Computed values

La₃SbO₇ (space group Cmcm, no. 63)
functional: r2SCAN
net magnetization: 0.00 Bohr magnetons per atom

Nb₂Cu (space group P4/nmm, no. 129)
functional: r2SCAN
net magnetization: 0.00 Bohr magnetons per atom

Ga₂Ti₂O₇ (space group P2₁/c, no. 14)
functional: r2SCAN
net magnetization: 0.00 Bohr magnetons per atom

SrCaSi (space group Pnma)
functional: r2SCAN+U
net magnetization: 0.00 Bohr magnetons per atom

CoRhAs (space group Pnma)
functional: r2SCAN
net magnetization: 0.28 Bohr magnetons per atom

PbCu₂Te₂S (space group Imm2, no. 44)
functional: r2SCAN
net magnetization: 0.00 Bohr magnetons per atom

La2Te (space group I4/mmm)
functional: PBEsol
net magnetization: 0.00 Bohr magnetons per atom

K3PS4 (space group Pnma)
functional: r2SCAN
net magnetization: 0.00 Bohr magnetons per atom

holmium titanate (space group Fd3̄m, no. 227)
functional: r2SCAN
remark: 4f moments left out
net magnetization: 0.00 Bohr magnetons per atom

LiRu₆P₄ (space group P6̄m2, no. 187)
functional: r2SCAN
net magnetization: 0.00 Bohr magnetons per atom

ScZr₄Te₈ (space group C2/m, no. 12)
functional: r2SCAN
net magnetization: 0.00 Bohr magnetons per atom

AlTi₂V₂N₃ (space group P6₃/mmc, no. 194)
functional: PBEsol
net magnetization: 0.00 Bohr magnetons per atom

Nd5O4(TeO3)2Cl3 (space group C2/m)
functional: r2SCAN+rVV10
remark: 4f moments left out
net magnetization: 0.00 Bohr magnetons per atom

SrZrSi2O7 (space group P21/c)
functional: r2SCAN+rVV10
net magnetization: 0.00 Bohr magnetons per atom

Cu2BS3 (space group Cmc21)
functional: r2SCAN
net magnetization: 0.00 Bohr magnetons per atom

Fe₄Ni₁₅Al (space group P4/mmm, no. 123)
functional: r2SCAN
net magnetization: 1.12 Bohr magnetons per atom